compound & case & functional & remark & result \\
\hline
single gas-phase pair of neutral Be and Pb atoms & lowest electronic state found, spin-unrestricted & scalar-relativistic r²SCAN & - & net number of unpaired spins (1 Å apart) 2; net number of unpaired spins (1.1 Å apart) 2; net number of unpaired spins (1.2 Å apart) 2; net number of unpaired spins (1.3 Å apart) 2; net number of unpaired spins (1.4 Å apart) 2; net number of unpaired spins (1.5 Å apart) 2 \\
single gas-phase pair of neutral H and Ta atoms & lowest electronic state found, spin-unrestricted & scalar-relativistic LDA & unlike r2SCAN's & net number of unpaired spins (0.35 Å apart) 4; net number of unpaired spins (0.4 Å apart) 4; net number of unpaired spins (0.9 Å apart) 2; net number of unpaired spins (1 Å apart) 2; net number of unpaired spins (1.1 Å apart) 2; net number of unpaired spins (1.2 Å apart) 2 \\
single gas-phase pair of neutral Fe and Ag atoms & lowest electronic state found, spin-unrestricted & scalar-relativistic Hartree-Fock & unlike r2SCAN's & net number of unpaired spins (1.4 Å apart) 5; net number of unpaired spins (2 Å apart) 5; net number of unpaired spins (2.2 Å apart) 5 \\
an isolated pair of neutral He and Xe atoms & lowest electronic state found, spin-unrestricted & scalar-relativistic MP2 & unlike r2SCAN's & net number of unpaired spins (0.45 Å apart) 2 \\